Computed values

MACE-MPA-0 (machine-learned potential) gives LaYSc2Cu4O8 (C2/m) an enthalpy of formation of -2.42 eV per atom.
MACE-MPA-0 (machine-learned potential) gives Zn₅Ag₂Ni (I4/mmm, no. 139) (remark: doubtful: it relaxed to a cell whose proportions differ from the given one's by over 8%) an enthalpy of formation of -0.09 eV per atom.
DFT-PBEsol gives Au₈TaZr (Cmmm, no. 65) (remark: doubtful: it relaxed to a cell whose proportions differ from the given one's by over 8%) an enthalpy of formation of -0.17 eV per atom.
DFT-PBEsol predicts that Rh₃Ru₄ (P6₃/m, no. 176) has an enthalpy of formation of 0.00 eV per atom.
SevenNet-l3i5 (machine-learned potential) predicts that NbTaGd₂O₈ (P2, no. 3) has an enthalpy of formation of -3.15 eV per atom.
DFT-HSE06 gives Ni₂PtRu (P4/mmm, no. 123) (remark: doubtful: it includes the strain energy of another functional's geometry) an enthalpy of formation of 0.11 eV per atom.
r2SCAN-L predicts that PbCs₂Ge₂Te₄ (C2/m, no. 12) (remark: doubtful: it includes the strain energy of another functional's geometry) has an enthalpy of formation of -0.60 eV per atom.
DFT-PBEsol predicts that Pt₂MgSrSi₂ (P3̄m1, no. 164) has an enthalpy of formation of -0.86 eV per atom.